First-principles data

## alpha-AgSbS2 in C2/c
r2SCAN meta-GGA results
phonon contribution to the Helmholtz free energy (T = 50 K): 28 meV atom⁻¹
phonon contribution to the Helmholtz free energy (T = 100 K): 21 meV atom⁻¹
phonon contribution to the Helmholtz free energy (T = 200 K): -4 meV atom⁻¹
phonon contribution to the Helmholtz free energy (T = 298 K): -40 meV atom⁻¹
phonon contribution to the Helmholtz free energy (T = 600 K): -194 meV atom⁻¹
phonon contribution to the Helmholtz free energy (T = 1000 K): -456 meV atom⁻¹

## CaBe2As2 in P-3m1
r2SCAN meta-GGA results
phonon contribution to the Helmholtz free energy (T = 50 K): 49 meV atom⁻¹
phonon contribution to the Helmholtz free energy (T = 100 K): 47 meV atom⁻¹
phonon contribution to the Helmholtz free energy (T = 200 K): 35 meV atom⁻¹
phonon contribution to the Helmholtz free energy (T = 298 K): 15 meV atom⁻¹
phonon contribution to the Helmholtz free energy (T = 600 K): -89 meV atom⁻¹
phonon contribution to the Helmholtz free energy (T = 1000 K): -283 meV atom⁻¹

## BiCoO(PO4) in P21/c
r2SCAN+U results
phonon contribution to the Helmholtz free energy (T = 50 K): 77 meV atom⁻¹
phonon contribution to the Helmholtz free energy (T = 100 K): 75 meV atom⁻¹
phonon contribution to the Helmholtz free energy (T = 200 K): 64 meV atom⁻¹
phonon contribution to the Helmholtz free energy (T = 298 K): 47 meV atom⁻¹
phonon contribution to the Helmholtz free energy (T = 600 K): -40 meV atom⁻¹
phonon contribution to the Helmholtz free energy (T = 1000 K): -209 meV atom⁻¹

## α-quartz beryllium difluoride in P3₁21, no. 152
r2SCAN meta-GGA results
phonon contribution to the Helmholtz free energy (T = 50 K): 86 meV atom⁻¹
phonon contribution to the Helmholtz free energy (T = 100 K): 84 meV atom⁻¹
phonon contribution to the Helmholtz free energy (T = 200 K): 76 meV atom⁻¹
phonon contribution to the Helmholtz free energy (T = 298 K): 61 meV atom⁻¹
phonon contribution to the Helmholtz free energy (T = 600 K): -15 meV atom⁻¹
phonon contribution to the Helmholtz free energy (T = 1000 K): -169 meV atom⁻¹

## C14 FeBe2 in P63/mmc
r2SCAN meta-GGA results
phonon contribution to the Helmholtz free energy (T = 50 K): 83 meV atom⁻¹
phonon contribution to the Helmholtz free energy (T = 100 K): 82 meV atom⁻¹
phonon contribution to the Helmholtz free energy (T = 200 K): 78 meV atom⁻¹
phonon contribution to the Helmholtz free energy (T = 298 K): 67 meV atom⁻¹
phonon contribution to the Helmholtz free energy (T = 600 K): 2 meV atom⁻¹
phonon contribution to the Helmholtz free energy (T = 1000 K): -138 meV atom⁻¹

## In₃CrO₆ in R-3, no. 148
r2SCAN+U results
phonon contribution to the Helmholtz free energy (T = 50 K): 65 meV atom⁻¹
phonon contribution to the Helmholtz free energy (T = 100 K): 64 meV atom⁻¹
phonon contribution to the Helmholtz free energy (T = 200 K): 55 meV atom⁻¹
phonon contribution to the Helmholtz free energy (T = 298 K): 40 meV atom⁻¹
phonon contribution to the Helmholtz free energy (T = 600 K): -45 meV atom⁻¹
phonon contribution to the Helmholtz free energy (T = 1000 K): -213 meV atom⁻¹

## Y₂NiPdO₆ in P2₁/c, no. 14
r2SCAN+U results
phonon contribution to the Helmholtz free energy (T = 50 K): 64 meV atom⁻¹
phonon contribution to the Helmholtz free energy (T = 100 K): 62 meV atom⁻¹
phonon contribution to the Helmholtz free energy (T = 200 K): 54 meV atom⁻¹
phonon contribution to the Helmholtz free energy (T = 298 K): 38 meV atom⁻¹
phonon contribution to the Helmholtz free energy (T = 600 K): -48 meV atom⁻¹
phonon contribution to the Helmholtz free energy (T = 1000 K): -217 meV atom⁻¹

## YAu2Si2 in I4/mmm
r2SCAN meta-GGA results
phonon contribution to the Helmholtz free energy (T = 50 K): 30 meV atom⁻¹
phonon contribution to the Helmholtz free energy (T = 100 K): 24 meV atom⁻¹
phonon contribution to the Helmholtz free energy (T = 200 K): 1 meV atom⁻¹
phonon contribution to the Helmholtz free energy (T = 298 K): -33 meV atom⁻¹
phonon contribution to the Helmholtz free energy (T = 600 K): -179 meV atom⁻¹
phonon contribution to the Helmholtz free energy (T = 1000 K): -432 meV atom⁻¹